Crystal	Symmetry	System	Functional	Remark	Result
Ta2SnO6	C2/c	at 10 GPa	r²SCAN	-	hole conductivity effective mass (directional harmonic mean) 1.078 m_0
WTe2	P-6m2, hexagonal	-0.5% biaxial strain in the (0001) plane	r²SCAN	doubtful	hole conductivity effective mass (directional harmonic mean) 0.599 m_0
Sb2Se2Te	R-3m, rhombohedral	+2% uniaxial strain along [0001]	rVV10	doubtful: the gap is so narrow that the bands may be inverted	hole conductivity effective mass (directional harmonic mean) 0.145 m_0
C14H12F12I2N2	P-1, triclinic	at 6 GPa	SCAN+rVV10	doubtful	hole conductivity effective mass (directional harmonic mean) 2.997 m_0
GeSe2	P3121, trigonal	-	GGA-PBEsol	-	hole conductivity effective mass (directional harmonic mean) 0.624 m_0
Li2MnSiSe4	I-4, tetragonal	-	r²SCAN	-	hole conductivity effective mass (directional harmonic mean) 1.245 m_0; largest local spin magnetic moment μ_spin 4.373 μB
Mn2P2O7	P21/c	-	SCAN	-	hole conductivity effective mass (directional harmonic mean) 1.610 m_0; largest local spin magnetic moment μ_spin 4.590 μB
ScBiS3	R3c, rhombohedral	+2% biaxial strain in the (0001) plane, other dimensions held	GGA-PBEsol	doubtful: two programs disagree under PBEsol	hole conductivity effective mass (directional harmonic mean) 0.987 m_0